Computed values

[r2SCAN+rVV10] an O vacancy near the interface of SiO2 on the polar faces of GaN, 1.1 Å into the amorphous SiO2 from interface 2, the N face, (000-1), of GaN against SiO2, total charge 0, reaction: Si-Si + H2O → Si-OH + H-Si (remark: one path at one site in one model; an end point may not be fully relaxed; the path dips below its end; not checked against measurements): reverse barrier = 1.56 eV, reaction energy (final less initial state) = 0.42 eV
[rev-vdW-DF2//r2SCAN+rVV10] amorphous SiO2 with a surface OH concentration of 4.1 × 10¹⁴ cm⁻², etch step (*O)2Si(OH)2 + H2O(g) + H2O(g) → (*O)Si(OH)3 + *OH + H2O(g) (H2O breaking the Si-O back bond, with a second H2O as the proton's relay), site with one Si atom initially bonded to four O atoms (1.60, 1.63, 1.64, 1.64 Å), 1.45 nm² surface cell (remark: r2SCAN+rVV10 missed its lab check on barriers; a higher saddle may lie on the way; one patch of a glass that a learned potential made; one site of one small amorphous model; the surface is metastable, as it has a lower form): reverse barrier (from the adsorbed products) = 0.74 eV
[RPBE//r2SCAN+rVV10] Si(111), with one Cl on each top Si atom, etch step (*Si)2SiCl2 + Cl(g) → (*Si)SiCl3 + *Si• (Cl• breaking the Si-Si back bond; once the site has reacted with 1 Cl2), 1.15 nm² cell (remark: r2SCAN+rVV10 missed its lab check on barriers; an adsorbed atom starts beneath the surface; includes the strain of a crowded layer; its electronic state is in doubt; other bonds change too; semilocal DFT tends to lower or remove radicals' barriers): reverse barrier = 2.58 eV
[r2SCAN+rVV10] a-Si3N4 surface model with 4.3 NH2 sites and 4.3 NH sites per nm², etch step (*N)3Si(NH2) + HF(g) + HF(g) → (*N)3SiF + HF(g) + NH3(g) (HF replacing NH2, with a second HF as the proton's relay), initial d(Si-N) = 1.72, 1.75, 1.77, 1.77 Å at the reacting Si, 1.72 Å bond broken, cell area 1.16 nm² (remark: this method missed its lab check on barriers; a higher saddle may lie on the way; its edge-sharing tetrahedra may be unusually reactive; one patch of a glass that a learned potential made; one site of one small amorphous model; the saddle covers only a later part of the step; the saddle covers only part of the step; the surface is metastable, as it has a lower form): reverse barrier (from the adsorbed products) = 1.21 eV
[HSE06-D3(BJ)//r2SCAN+rVV10] Br-Ge(100) surface (2×1, 1 Br on each dimer atom), etch step (*Ge)GeBr3 + HCl(g) → *GeH + GeBr3Cl(g) (HCl breaking the last Ge-Ge back bond; once the site has reacted with 2 Br2), 1.28 nm² surface cell (remark: r2SCAN+rVV10 missed its lab check on barriers; a barrierless path may exist; a higher saddle may lie on the way; includes the strain of a crowded layer; may include the relief of strain in an etched pit; other bonds change too; the saddle covers only a later part of the step; the saddle covers only part of the step): reverse barrier (from the adsorbed products) = 2.17 eV
[HSE06-D3(BJ)//r2SCAN+rVV10] pristine monoclinic HfO2(-111), etch step Cl2(g) → Cl (on 1 Hf and 1 O) + Cl (on 1 Hf), with the surface's Hf-O parted (Cl2 breaking its Cl-Cl bond), 1.31 nm² surface cell (remark: not checked against measurements; a higher saddle may lie on the way; the saddle covers only a later part of the step; the saddle covers only part of the step): reverse barrier = 0.46 eV
[r2SCAN+rVV10] bare TiN(100), reaction W(CO)6 → W(CO)5* + CO* (dissociative adsorption), 1.16 nm² cell (remark: this method missed its lab check on barriers; a higher saddle may lie on the way; its electronic state is in doubt; the saddle covers only a later part of the step; the saddle covers only part of the step; the saddle may be that of another motion): reverse barrier = 0.66 eV
[HSE06-D3(BJ)//r2SCAN+rVV10] uncovered (10-10) face of ZnO in the wurtzite structure, reaction Zr(NMe2)4 → Zr(NMe2)3* + NMe2* (dissociative adsorption), 1.34 nm² surface cell (remark: r2SCAN+rVV10 missed its lab check on barriers; a higher saddle may lie on the way; crowded by its periodic images; the saddle covers only a later part of the step; the saddle covers only part of the step): reverse barrier = 0.07 eV
[RPBE//r2SCAN+rVV10] NH2/H-terminated GaN(10-10) (one NH2 per surface Ga, one H per surface N), etch step *Ga + *NH + HF(g) + NH3(g) → *Ga-F + *NH-H + NH3(g) (HF splitting its H-F bond over Ga and NH, with NH3 as the proton's relay), 0.99 nm² surface cell (remark: not checked against measurements; a barrierless path may exist; a higher saddle may lie on the way; other bonds change too; the saddle covers only a later part of the step; the saddle covers only part of the step): reverse barrier (from an intermediate) = 0.73 eV
[r2SCAN+rVV10] SiO2 on Si0.75Ge0.25(110) with the in-plane lattice parameter of the Si0.75Ge0.25 fixed to that of Si, Si dangling bond (backed by three Si, a centre of the Pb family) near the interface, 0.7 Å into the Si0.75Ge0.25 from interface 2, total charge 0, reaction: Si-H + H2O → Si-OH + H2 (remark: one path at one site in one model; the bonds that change differ from those named; the products have a lower arrangement; not checked against measurements): reverse barrier = 0.95 eV
[HSE06-D3(BJ)//r2SCAN+rVV10 with a ωB97M-V cluster correction] Si0.5Ge0.5(100)-(2×1):H (one H per dimer atom), etch step (*Ge)2(*GeH)SiF + HF(g) + H2O(g) → (*Ge)(*GeH)SiF2 + *GeH + H2O(g) (HF breaking the Si-Ge back bond, with H2O as the proton's relay), site: Si, initial bonds: F 1.61 Å, Ge 2.38 Å, Ge 2.39 Å, Ge 2.45 Å, bond broken: 2.39 Å, cell area: 1.22 nm² (remark: r2SCAN+rVV10 missed its lab check on barriers; a higher saddle may lie on the way; one random arrangement of the alloy; the saddle covers only a later part of the step; the saddle covers only part of the step): reverse barrier (from the adsorbed products) = 1.46 eV
[r2SCAN+rVV10] silicon dangling bond with two Si neighbors and one O neighbor, near the interface between Si(001) and HfO2, 0.4 Å into the Si from interface 1, the upper (001) face of Si against HfO2, total charge 0, reaction: Si• + H2S → Si-SH + H (remark: one path at one site in one model; the bonds that change differ from those named; the released atom ends up bonded, not free; not checked against measurements): reverse barrier = 0.37 eV